First-principles data

Task: estimate the HSE06 result for a Ti atom occupying a Si lattice site in sinoite (Si₂N₂O) (charge -1, spin 1/2, about C1 symmetry, nucleus: Si with 1 O at 1.63 Å and 3 N at 1.67 to 1.74 Å, 3.02 Å from the atom with the most spin) (remark: the isotropic part lacks core polarization).
Answer: isotropic HFCC of ²⁹Si -13.6 MHz and ²⁹Si anisotropic hyperfine parameter b (with A∥ = a + 2b) -1.18 MHz

Task: estimate the r²SCAN result for the Shockley partial with its Burgers vector at 90° to the dislocation line in AlSb (space group F4̄3m) (Burgers vector 1/6⟨112⟩, line along ⟨110⟩, glide plane (111), core structure: glide set, with the double-period reconstruction, dipole array with cores 21 Å apart) (remark: the same calculation in HSE06 missed its lab check).
Answer: E_HOMO − E_VBM(bulk) over both dislocation cores, with bulk E_g = 1.52 eV 0.31 eV and energy of the lowest empty state with respect to the top of the bulk valence band, taken over both cores, at a bulk energy gap of 1.52 eV 0.85 eV

Q: What does scalar-relativistic Hartree-Fock give for the O + Ru system (two neutral atoms in free space) (lowest electronic state found, classical scattering by the repulsive part of the potential, by centre-of-mass energy) (remark: not checked against measurements)?
A: The diffusion cross section at 100 eV is 2.48 Å², the diffusion cross section at 300 eV is 1.55 Å², the diffusion cross section at 1000 eV is 0.809 Å² and the diffusion cross section at 3000 eV is 0.368 Å².

Task: estimate the optB88-vdW//rev-vdW-DF2 result for CH₃CH₂CH on Si-terminated NiSi₂(111) (remark: the same calculation in rev-vdW-DF2 missed its lab check).
Answer: ΔE_f [CH₄(g)/H₂(g) reference] 2.19 eV

Task: estimate the PBEsol result for polar o-phase (Pca21) HfO₂ containing uncompensated O vacancies at a site concentration of 3.12% ((001) film at +2% biaxial strain, Hf32O62 cell, single domain, axis 1 the long one and 3 along the polarization as counted from fluorite) (remark: not checked against measurements).
Answer: elastic tensor component C11 288 GPa, elastic tensor component C22 359 GPa, elastic tensor component C33 321 GPa, elastic tensor component C23 105 GPa, elastic tensor component C13 80 GPa and elastic tensor component C12 94 GPa

Q: What does r2SCAN+rVV10 give for P21/c monoclinic HfO₂ doped with Si on 6.25% of cation sites, dopants filling adjacent cation planes in turn, planes normal to b of the polar phase (stress-free, Hf30Si2O64 cell)?
A: The density is 9.810 g cm⁻³ and the effective polar phonon wavenumber is 351 1/cm.

Q: What does r²SCAN give for an In atom (bonded to 5 O; 3.46 Å from the defect) at an O vacancy holding one H (charge -1; as H on metal; the missing O was bonded to 1 In, 1 Ga and 1 Zn; nearest metals In at 1.6 Å, Ga at 1.7 Å, Zn at 2.5 Å, Zn at 2.7 Å and Ga at 3.7 Å) in amorphous InGaZnO₄ (remark: not checked against measurements; a learned potential made the glass; metals trap two of the electrons, and in HSE06 such forms are almost never as stable as charge +1; without the cell's charged background, about 0.2 eV higher per unit of positive charge; with the core hole its sign may differ)?
A: The initial-state ΔBE(In 1s) vs. the In mean in the defect-free film is -0.07 eV and the In 1s binding energy shift without final-state effects, relative to the same atom in the absence of the defect is -0.03 eV.

Task: estimate the r2SCAN ΔSCF on r2SCAN+rVV10 geometries result for a C atom (in C5H15N2Si; bonded to 3 H and N; one of 4 alike) of reacted SiMe2(NMe2)2 (split into C5H15N2Si (on W) and CH3 (on W)) on clean W(110) surface (coverage 0.88 per nm²) (remark: not checked against measurements; other products may be lower).
Answer: initial-state part of the C 1s shift (relative to C bonded to 3 H and N in gaseous SiMe2(NMe2)2, after adding the adsorbate-free surface's work function) 1.49 eV

Q: What does r2SCAN + T-matrix and Boltzmann transport give for a N atom occupying a C lattice site in 4H-SiC (4H polytype, hexagonal (h) C site, charge +1, no free-carrier scattering, 1e20 defects/cm³, averaged over directions) (remark: this method missed its lab check on dopants that give free carriers)?
A: The κ_lat at 300 K with the defects modeled as pure mass disorder is 428 W m-1 K-1.

Q: What does r²SCAN give for the 36 Ga atoms in a-In–Ga–Zn–O with cation ratio In:Ga:Zn = 1:3:2 (defect-free, quenched sample 1) (remark: such values missed their lab check; a learned potential made the glass)?
A: The mean abs(C_Q) of Ga-71 over all sites is 16.8 MHz, the mean absolute value of C_Q (eQV_zz/h) for ⁷¹Ga in the 28 GaO4 units is 17.2 MHz and the mean absolute value of C_Q (eQV_zz/h) for ⁷¹Ga in the 7 GaO5 units is 14.9 MHz.

Task: estimate the ωB97X-D3(BJ) result for the reactant complex of the gas-phase ligand exchange NiCp2 + AlH3 → NiHCp + AlH2Cp (triplet).
Answer: ΔS with respect to the free reactants at 298 K and 1 bar -121.2 J/(mol K), Hirshfeld charge of the first reactant fragment 0.18 e and net unpaired spin population on the atoms from the first reactant 2.00

Q: What does r2SCAN+rVV10 give for a gain peak (mostly the scissor of CH2 bonded to C and Si) in the infrared difference spectrum (after less before, reacting groups only, field normal to the surface, 20 cm-1 line width) of the step O-H* + Si(nPr)Cl3 → O-Si(nPr)Cl2* + HCl on α-cristobalite SiO2(101) with 4.9 single silanols per nm² (1.6 nm² cell) (remark: such values missed their lab check in r2SCAN+rVV10; the product may have lower forms)?
A: The harmonic vibrational wavenumber ν̃ is 1423 1/cm.

Q: What does HSE06 on r2SCAN+rVV10 geometries give for a polar o-phase (Pca21) ZrO₂ (010) film with 6 layers of metal ions and vacuum on both sides (polar axis c, with 1 × (O replaced by 2 F) on each face per 27 Å² cell) (remark: not checked against measurements)?
A: The surface energy γ (mean of both faces, relative to the crystal and free HF and H2O at 0 K) is 0.29 J/m², the energy with respect to the bulk monoclinic (P21/c) phase and isolated HF and H₂O molecules at 0 K is 144.6 meV per cation, the energy of the uncleaved crystal above the bulk monoclinic phase (space group P21/c) is 62.7 meV per cation, the reaction energy relative to the bare film per O replaced by 2 F, consuming HF and releasing H₂O (negative if favorable) is -2.429 eV, the abs. face-to-face vacuum-level offset is 0.00 eV and the ionisation potential shift relative to the clean slab (measured from the bulk valence band maximum, averaged over the two faces) is 1.29 eV.

Task: estimate the r²SCAN result for the C interstitial in Al₃Pt₂ (space group P3̄m1) (remark: not checked against measurements).
Answer: formation energy relative to the most stable C site in the extreme Pt-rich limit, where a native defect has zero formation energy 0.00 eV, formation energy relative to the most stable C site in the extreme Al-rich limit, where a native defect has zero formation energy 1.69 eV and E_f − E_f,min for C sites at mid-range chemical potentials 0.39 eV

Q: What does r²SCAN give for interstitial P diffusion in Cu (space group Fm3̄m) (remark: not checked against measurements)?
A: The migration energy for three-dimensional diffusion excluding zero-point energy is 0.63 eV and the ZPE-corrected migration barrier for 3D diffusion is 0.61 eV.

Q: What does r²SCAN give for a freestanding 3.11-nm-thick (111)-oriented thin film of Ir (space group Fm3̄m) (14 atomic layers, with 7.8 O atoms/nm² adsorbed in an ordered layer on the top face, 300 K, current along [1-21]) (remark: not checked against measurements)?
A: The Sharvin conductance per unit width with E_F shifted by -0.2 eV is 58.8 G₀/nm, the Sharvin conductance per unit width with E_F shifted by -0.1 eV is 59.3 G₀/nm, the Sharvin conductance per unit width with E_F shifted by +0.1 eV is 58.5 G₀/nm and the Sharvin conductance per unit width with E_F shifted by +0.2 eV is 58.5 G₀/nm.

Q: What does optB88-vdW//rev-vdW-DF2 give for the reaction Ta((CH3)3CNH)N* + H* → TaN* + (CH3)3CNH2* on N-terminated ε-TaN(10-11) (remark: this method puts whole depositions too far uphill)?
A: The energy change of the surface reaction, each species adsorbed on its own is 0.97 eV.

Task: estimate the TASK on r2SCAN geometries result for the coherent twin interface on the (111) plane in GaN (space group F4̄3m) (a rotation twin, repeated every 34 Å) (remark: not checked against measurements; a shift away from the gap comes only from the repetition).
Answer: calculated bandgap narrowing -0.006 eV, valence band maximum relative to that of the perfect crystal 0.008 eV and CBM shift relative to the perfect crystal 0.014 eV

Task: estimate the LDA result for Pca2₁ ZrO₂ with Lu on 12.5% and Ta on 12.5% of the cation sites (stress-free, one quasi-random Zr24Lu4Ta4O64 cell, uniform polarization reversal with the polar and spacer layers swapping roles) (remark: not checked against measurements).
Answer: energy of the polarization-reversed state with respect to the starting state, for a fixed dopant arrangement -3.9 meV per formula unit and spontaneous polarisation along c, taken as half the switched charge 56.5 μC/cm2

Q: What does transition-state theory on optB88-vdW//r2SCAN+rVV10 give for the reaction C5H13O3Si* + H2O → C5H14O3Si + OH* at a full inhibitor layer of trimethoxy(propyl)silane (bound by Si(nPr)(OMe)3 + H* → SiC5H13O2* + CH4O; 2.5 per nm²) on amorphous HfO₂ surface with an OH density of 6.7 nm⁻² (1.19 nm² cell, gas at 10 Pa) (remark: r2SCAN+rVV10 missed its lab check on layers' densities and losses; one patch of a glass that a learned potential made; the loss may only thin the layer)?
A: The log10 of the net rate per site in s⁻¹ at 150 °C, ignoring competing reactions is -2.6, the log10 of the net rate per site in s⁻¹ at 250 °C, ignoring competing reactions is -1.5, the log10 of the net rate per site in s⁻¹ at 350 °C, ignoring competing reactions is -1.2 and the log10 of the net rate per site in s⁻¹ at 450 °C, ignoring competing reactions is -1.0.

Task: estimate the scalar-relativistic r2SCAN result for an isolated pair of neutral He and Ba atoms (lowest electronic state found, classical scattering by the repulsive part of the potential, by centre-of-mass energy) (remark: not checked against measurements).
Answer: diffusion cross section at 100 eV 2.04 Å², diffusion cross section at 300 eV 1.01 Å², diffusion cross section at 1000 eV 0.394 Å² and diffusion cross section at 3000 eV 0.147 Å²

Task: estimate the PBEsol + Boltzmann transport with a constant mean free path result for Sn₄Zr₅ (space group P6₃/mcm) (r2SCAN structure) (remark: the same calculation in r2SCAN missed its lab check; so anisotropic that a polycrystal's value can lie far from the mean).
Answer: ordinary R_H at 295 K (H ∥ a, low-field limit, negative if electron-like) 1.59 ×10⁻¹⁰ m³/C, 295 K low-field ordinary Hall coefficient (B along c, electrons negative, holes positive) 7.75 ×10⁻¹⁰ m³/C and ordinary ⟨R_H⟩ (295 K, B → 0, orientation average) 3.64 ×10⁻¹⁰ m³/C

Task: estimate the harmonic transition-state theory on optB88-vdW//rev-vdW-DF2 result for the reaction CHCCH* + O* → CHCC* + OH* on Mo(111) (remark: the same calculation in rev-vdW-DF2 missed its lab check on barriers).
Answer: log10 of the forward rate constant in s⁻¹ at 200 °C, per site at unit coverages 0.1, log10 of the forward rate constant in s⁻¹ at 300 °C, per site at unit coverages 2.4, log10 of the forward rate constant in s⁻¹ at 400 °C, per site at unit coverages 4.1 and log10 of the reverse rate constant in s⁻¹ at 300 °C, per site at unit coverages 4.8

Q: What does PW6B95-D3(BJ)//ωB97X-D3(BJ) give for the gas-phase silylation InF3 + SiH4 → In(SiH3)F2 + HF (remark: not checked against measurements)?
A: The molar reaction enthalpy Δ_rH at T = 298 K is -25.7 kJ mol⁻¹.

Q: What does TASK on r2SCAN geometries give for ZnO (P63mc) with Ge on 2.08% of the Zn sites (8.8×10²⁰ cm⁻³) (periodic array of neutral dopants, at the undoped r2SCAN lattice, no spin-orbit coupling) (remark: not checked against measurements)?
A: The Fermi velocity relative to that of the undoped band, corrected for supercell zone folding is 1, the unfolded spectral weight at the Fermi wave vector k_F is 91 %, the projection of the band onto Ge atoms at the Fermi surface is 3.2 % and the Fermi-surface band character from the original atom on the dopant site, before substitution is 0.9 %.

Task: estimate the PBEsol result for the band of the O-H stretch of hydrogen-bonded OH bonded to two Al (one mode per cell) at the reacting site before the step O-H* + MoF6 → O-MoF5* + HF on hydroxyl-terminated α-Al₂O₃(0001) (15.3 μ-OH/nm²) (1.4 nm² cell) (remark: such values missed their lab check in r2SCAN+rVV10).
Answer: harmonic vibrational wavenumber ν̃ 3403 1/cm

Task: estimate the ωB97M-V//ωB97X-D3(BJ) result for gas-phase SiCl₃⁺ formation via e⁻ + Zn(SiCl₃)Cl → ZnCl + SiCl₃⁺ + 2e⁻ (remark: not checked against measurements).
Answer: thermodynamic threshold energy at 0 K 10.87 eV

Q: What does HSE06 give for Cl replacing one S atom in isolated 1L puckered GeS (remark: the same atoms are lower as another defect; a lower bound, as the guest's own compounds aren't counted; not checked against measurements)?
A: The ΔE_f, neutral charge state, Ge-rich, Cl supplied by Cl₂ gas is 0.26 eV and the ΔE_f, neutral charge state, S-rich, Cl supplied by Cl₂ gas is 0.71 eV.

Task: estimate the r2SCAN on HSE06 geometries result for a vacant Al site in AlN (charge -2, spin 1/2, about Cs symmetry, nucleus: Al with 4 N at 1.88 to 1.90 Å, 4.62 Å from the atom with the most spin, mean of 2 alike) (remark: the sign means little, as η is near 1).
Answer: aluminum-27 nuclear quadrupole coupling eQV_zz/h 1.96 MHz

Task: estimate the transition-state theory on rev-vdW-DF2//r2SCAN+rVV10 result for the reaction MoCl5 → MoCl4* + Cl* at a full inhibitor layer of pivalic acid (bound by tBuCOOH → C5H9O2* + ½ H2; 3.9 per nm²) on bare (100) face of TiN (1.78 nm² cell, gas at 10 Pa) (remark: not checked against measurements; a product has no bond to the surface, and might desorb; an unconfirmed saddle; each molecule is taken to wait as the bound ion; the adsorbed precursor is ionized, so this holds only at about one per cell; the product can fall back, so it assumes a further step that takes 1 s; the reference layer relaxed to a lower form; with estimated vibrations).
Answer: log10 of the net rate per site in s⁻¹ at 250 °C, ignoring competing reactions -8.8, log10 of the net rate per site in s⁻¹ at 400 °C, ignoring competing reactions -7.4 and log10 of the net rate per site in s⁻¹ at 550 °C, ignoring competing reactions -7.6

Task: estimate the r2SCAN with HSE06 band edges result for an Al atom occupying a Mg lattice site in rutile MgF₂ (remark: a further charge may be stable; this method missed its lab check).
Answer: upper limit of the stable charge-state range 1 e and minimum stable charge state 0.00 e

Q: What does r2SCAN + a Boltzmann size-effect model give for A15 Mo₃Si (space group Pm3̄n) ((110) top surface, current in that plane and perpendicular to [001], single crystal with fully diffuse surfaces) (remark: not checked against measurements; its bulk resistivity comes from a calculation that missed its lab check)?
A: The thin-film resistivity at 295 K and 5 nm thickness is 20.2 μΩ·cm, the thin-film resistivity at 295 K and 10 nm thickness is 16.7 μΩ·cm and the thin-film resistivity at 295 K and 20 nm thickness is 14.8 μΩ·cm.